{"compound": "Cu₅O₄", "space_group": "C2/m", "method": "r2SCAN+U", "magnetic moment [Bohr magnetons per atom]": 0.0}
{"compound": "AlNbMoO₇", "space_group": "P2₁", "method": "HSE06+D3", "volume per atom [Å³/atom]": 11}